DFT results

Formula, Symmetry, Case, Theory, Remark, Result
L12 Fe3Ni, No. 221, "V_{Fe}⁰, 32-atom cell", DFT (PBEsol), -, electronic density of states near the Fermi level (within about 0.4 eV) 1.468 states/eV per atom; spin polarization ratio near the Fermi energy 2.20 %; net spin magnetic moment per cell 52.09 μB; largest local magnetic moment (spin contribution) 2.227 μB
Co3Ni5Cu2, No. 156, "Al_{Ni} (site 5 of 5), 6.67% Al", DFT (r2SCAN), -, electronic density of states near the Fermi level (within about 0.4 eV) 0.884 states/eV per atom; spin polarization ratio near the Fermi energy -64.49 %; net spin magnetic moment per cell 26.26 μB; largest local magnetic moment (spin contribution) 2.023 μB
SrHgO2, -, "thin film exposing the (11-20) face, about 12 Å thick, with Cd for the outermost Hg", PBEsol+D3(BJ), -, computed energy band gap 2.13 eV
Zn2Ge2Sb3P, No. 5, -, DFT (PBEsol), -, bulk modulus B0 58 GPa
TaNbV10, No. 12, -, DFT (PBEsol), -, polycrystalline longitudinal sound velocity 5.579 km/s; S-wave velocity of the polycrystalline material 2.209 km/s; Debye characteristic temperature from elastic data 310.9 K
HfSn2GeO8, No. 65, "(100) facet, 9.9 Å film", HISS+SOC, doubtful: it includes the strain energy of another functional's geometry, surface energy γ 1.31 J/m2
CoNi3Cu4, No. 160, -, EAM (force field), -, Voigt–Reuss–Hill shear modulus 69.50 GPa; VRH Young's modulus 179.1 GPa; C11 261.5 GPa; C12 96.30 GPa; C13 71.39 GPa; C33 270.0 GPa
La2Pd6B, No. 166, -, r2SCAN+SOC, -, computed energy band gap 0.00 eV
Pd8AuSn2, No. 71, "Pd_{Sn}⁰, 33-atom cell, from the pure elements", r2SCAN+SOC, doubtful: it includes the strain energy of another functional's geometry, formation energy 2.45 eV
TlAgMnSnBr6, No. 146, -, DFT (PBEsol), -, hole conductivity effective mass (directional harmonic mean) 0.751 m_0; largest local magnetic moment (spin contribution) 4.330 μB; magnetocrystalline anisotropy energy (positive for an easy axis) -0.012 meV per atom; MAE per unit volume (positive for easy-axis anisotropy) -0.066 MJ/m³; orbital magnetic moment of the most magnetic element 0.013 μB; mixing energy relative to Tl2MnSnBr6 and Ag2MnSnBr6 in the R-3 structure 21.16 meV per atom
Al3B5N5P3, No. 8, "ultrathin sheet, 2 layers", DFT (LDA), -, effective mass of electrons 0.67 m_0
Ca4Ir, No. 221, -, DFT (r2SCAN), -, electronic density of states near the Fermi level (within about 0.4 eV) 0.608 states/eV per atom